Computed values

GFN1-xTB (tight binding) predicts that hexagonal ZrMoS₄ (space group P6̄m2) (remark: doubtful: it relaxed to a cell whose proportions differ from the given one's by over 8%) has a bulk modulus K of 54 GPa.
DFT-r2SCAN predicts that orthorhombic Hf₂WVO₈ (space group Cmmm) ((100) plane strained biaxially by +1%) has a longest Hf bond length in the first coordination shell of 2.124 Å and a lattice strain Δd/d_0 of the (100) planes of -0.364 %.
PBE+D3(BJ) predicts that trigonal TaMoS₃Se (space group P3̄m1) (under uniaxial strain of +2.4% in the [112̄0] direction, other dimensions fixed) has a density of states N(E) averaged over approximately E_F ± 0.4 eV of 0.333 states/eV per atom, a strain energy of 6.031 meV atom⁻¹ and a uniaxial stress (tension positive) of 4.407 GPa.
DFT-PBE predicts that orthorhombic Pb₃Zr₂TiO₉ (space group Amm2) ((001) plane strained biaxially by -1%) has a longest Zr bond length in the first coordination shell of 2.288 Å and a lattice strain Δd/d_0 of the (001) planes of 0.916 %.
DFT-r2SCAN gives trigonal ordered Si₀.₅Sn₀.₅ (space group P3m1) a bulk modulus K of 63 GPa.
HSE03 gives rhombohedral ordered AlTe₀.₅Se₀.₅ (space group R3m) a calculated VBM–CBM gap of 1.4 eV.
SevenNet-0 (machine-learned potential) gives Cd2Ge2N3I3 (space group R3) (remark: without LO-TO splitting) a top zone-centre optical mode of 589 cm⁻¹.
DFT-PBE gives SiGe (space group Ama2) (+2% uniaxial strain along [010]) a mean atomic volume of 23 Å^3/atom.
DFT-PBE gives orthorhombic CoAuB₂ (space group Amm2) a density of states N(E) averaged over approximately E_F ± 0.2 eV of 0.471 states/eV per atom and a mean carrier speed at the Fermi energy of 2.881 10⁵ m/s.
r2SCAN+rVV10 gives a sheet of GeSb2Te4 (remark: doubtful) an ionization potential of 5.2 eV.
DFT-r2SCAN predicts that rhombohedral MgCdSnGeO₆ (space group R3) has a hole effective mass (harmonic mean over directions) of 1.956 m0.
DFT-PBEsol predicts that nickel (Ni) has a total magnetic moment per atom of 0.7 μ_B/atom. Experiment gives it a saturation moment per atom of 0.61 μB (fcc, 0 K).
DFT (LDA) gives hexagonal Fe₃TlTe₃ (space group P6₃/m) (+2.4% [0001] uniaxial strain) a density of states N(E) averaged over approximately E_F ± 0.4 eV of 0.700 states/eV per atom, a DOS spin polarization near E_F of 38.13 % and a highest spin magnetic moment among all atomic sites of 2.034 Bohr magnetons.
DFT-PBEsol gives hexagonal K₃In₃Bi₂ (space group P6̄m2) a mean atomic volume of 36 Å^3/atom.
PET-OMat-S (machine-learned potential) gives orthorhombic ZrTaTi₂Si₄ (space group Pmm2) (12 GPa) a mean atomic volume of 15 Å^3/atom.
DFT-PBE predicts that cristobalite-type boron arsenate (space group I4̄) (+3% [110] uniaxial strain) has a strain energy of 2.029 meV atom⁻¹ and a uniaxial stress (tension positive) of 2.138 GPa.
SCAN gives a nanosheet of Re₂HfMoS₄Se₄ (remark: doubtful) an ionization potential of 5.3 eV.
WC predicts that orthorhombic RuVO₄ (space group Cmmm) (5 GPa) has a density of states N(E) averaged over approximately E_F ± 0.2 eV of 0.613 states/eV per atom.
PET-MAD-S 1.6+D3(BJ) (machine-learned potential) gives rhombohedral BiGaSe₂Te (space group R3m) (remark: without LO-TO splitting) a top zone-centre optical mode of 191 cm⁻¹.
DFT-PBE predicts that orthorhombic Al₅PAs₃Sb (space group Imm2) ((001) plane strained biaxially by +2.4%) has a longest P bond length in the first coordination shell of 2.457 Å and a lattice strain Δd/d_0 of the (001) planes of -2.364 %.
DFT-PBE gives tetragonal PbCaSn₂O₆ (space group P4/mmm) a mean atomic volume of 14 Å^3/atom.
DFT-PBEsol predicts that orthorhombic ZrVGe₄ (space group F222) has a mean atomic volume of 16 Å^3/atom.
DFT-PBEsol predicts that orthorhombic monostrontium ruthenate (SrRuO₃) (space group Cmcm) (20 GPa) (remark: doubtful: the k-mesh, or the interpolation on it, may be too coarse) has a N(E_F) of 0.370 states/eV per atom.
SevenNet-l3i5 (machine-learned potential) gives tetragonal Pb₂TiZrO₆ (space group P4/mcc) (remark: without LO-TO splitting) a top zone-centre optical mode of 781 cm⁻¹.
DFT-PBE predicts that monoclinic Au₃Ag₄In₅ (space group Cm) has a density of states N(E) averaged over approximately E_F ± 0.4 eV of 0.292 states/eV per atom.
MACE-MPA-0 (machine-learned potential) gives cubic manganese disulphide (MnS₂) (space group Pa3̄) (-1.5% [111] uniaxial strain) a mean atomic volume of 14 Å^3/atom.
rev-vdW-DF2 predicts that Sc2Ge2Te5 (space group P-3m1) (-2.4% biaxial strain in the (0001) plane) has a lattice parameter a of 4.069 Å, a c lattice constant of 17.35 Å, a calculated density of 5.829 g/cm^3, an average nearest-neighbor distance ⟨d_NN⟩ of 2.894 Å, a shortest bond length from Sc to its first coordination sphere of 2.825 Å and a longest Sc bond length in the first coordination shell of 3.039 Å.
DFT-PBEsol gives tetragonal calcium zirconium trioxide (CaZrO₃) (space group P4mm) a lowest optical phonon frequency at Γ (imaginary shown as negative) of 69.81 cm⁻¹, a mean electronic dielectric constant ε_∞ of 4.329, a polarization-averaged long-wavelength refractive index of 2.081 and a linear birefringence (e-ray index minus o-ray index) of -0.043. Experimentally, CaZrO3 (orthorhombic perovskite, Pnma) has a refractive index of 2.05 (at 589 nm, least principal value).
DFT-PBE predicts that baddeleyite (zirconium(IV) oxide) ((100) plane strained biaxially by -1.6%) (remark: doubtful) has a hole effective mass (harmonic mean over directions) of 2.401 m0.
r2SCAN+rVV10 gives H2SeO4 (space group P212121) (+0.5% uniaxial strain along [010]) a m_e* of 0.61 m0.
HSE06@PBE gives a sheet of HfSn3Se6S2 an electron affinity χ of 5.6 eV.
DFT-PBE predicts that Ba2TlReO6 (space group Fm-3m) has a formation energy from the elements of -1.9 eV per atom.